1. Ba7Ca5 (space group C2/m): r²SCAN ω_p 1.59 eV, square root of the mean-square Fermi velocity 2.57 ×10⁵ m/s, ρλ 54.0 ×10⁻¹⁶ Ω m², minimum plasma frequency 1.37 eV, max. plasma freq. 1.74 eV, ρλ along the most favorable axis 47.4 ×10⁻¹⁶ Ω m²
2. Pd9CuSb2 (space group P4/mmm, #123): r²SCAN number of electrons in occupied 5p states per Sb atom 3.0, occupied Sb 5p band centre relative to E_F -4.85 eV
3. Ti3GaH (space group Pm-3m, #221): r²SCAN ⟨q_Bader⟩(Ti) 0.85 e, ⟨q_Bader⟩(Ga) -1.65 e, ⟨q_Bader⟩(H) -0.89 e
4. C4H5DyN2O7S (space group P21/c, #14): r2SCAN+rVV10 number of electrons in occupied 2p states per N atom 3.6, mean energy of the filled nitrogen 2p states measured from the valence band edge -5.21 eV, number of electrons in occupied 1s states per H atom 0.5, mean energy of the filled hydrogen 1s states measured from the valence band edge -7.41 eV, number of electrons in occupied 3p states per S atom 1.2, mean energy of the filled sulfur 3p states measured from the valence band edge -7.01 eV
5. Ti3Zn (space group I4/mmm): r²SCAN magnetic moment 0.00 μB/atom
6. BaP3 (space group P21/c, #14): r2SCAN+rVV10 DOS effective mass m_d* of the conduction band 2.8 m_e, N_c at 300 K 1.2e+20 per cm³, energy separation between the two lowest conduction bands 0.00 eV, hole effective mass m_p* 1.2 m_e, density-of-states mass m_d* for holes 2.2 m_e, 300 K effective density of valence-band states N_V 8.2e+19 per cm³
7. LaB4 (lanthanum tetraboride) (space group P4/mbm, #127): r²SCAN bulk modulus B 173 GPa
8. Sb2Se (space group P21/m, #11): r2SCAN+rVV10 Fermi-level density of states g(E_F) in the presence of SOC 0.05 per eV per atom
9. C9H10F6O5 (space group P21, #4): r2SCAN+rVV10 number of electrons in occupied 2p states per F atom 5.3, mean energy of the filled fluorine 2p states measured from the valence band edge -5.43 eV
10. Na2BiInCl6 (space group R3, #146): r2SCAN+rVV10 energy above hull (E_hull) 75 meV/atom, E_coh 3.07 eV atom⁻¹, theoretical density 3.44 g/cc, formation energy with SOC -1.490 eV atom⁻¹
11. WFe3Al2 (space group P4/mmm, #123): r²SCAN ε_2^inter(0.5 eV) 36, ε_2^inter(0.75 eV) 34, ε_2^inter(1 eV) 42, ε_2^inter(1.25 eV) 38, ε_2^inter(1.5 eV) 32, ε_2^inter(2 eV) 19
12. RuAl3 (space group P42/mnm, #136): r²SCAN ⟨q_Bader⟩(Ru) -4.91 e, ⟨q_Bader⟩(Al) 1.64 e
13. Cs2HgPtCl6 (space group I4/mmm, #139): HSE calculated minimum direct energy gap 2.48 eV, calculated band gap including spin-orbit coupling 2.25 eV, calculated E_g^dir (with SOC) 2.30 eV
14. LaCuGeF (space group P4/nmm): r²SCAN elastic constant C11 182 GPa, elastic constant C12 49.3 GPa, elastic constant C13 73.1 GPa, elastic constant C33 127 GPa, elastic constant C44 60.0 GPa, elastic constant C66 37.7 GPa
15. Sr2CuTiSe5 (space group Cmc21): r²SCAN copper electric field gradient (V_zz) -1.91 ×10²¹ V/m², η_Q(Cu) 0.86, Cu quadrupolar coupling magnitude 10.1 MHz, highest zero-field quadrupole resonance frequency of the Cu nuclei 5.66 MHz, titanium electric field gradient (V_zz) -3.61 ×10²¹ V/m², η_Q(Ti) 0.18
16. RbNa5I6 (space group C2/m, #12): r2SCAN+rVV10 number of electrons in occupied 4p states per Rb atom 6.0, mean energy of the filled rubidium 4p states measured from the valence band edge -9.41 eV, number of electrons in occupied 5p states per I atom 5.7, mean energy of the filled iodine 5p states measured from the valence band edge -0.90 eV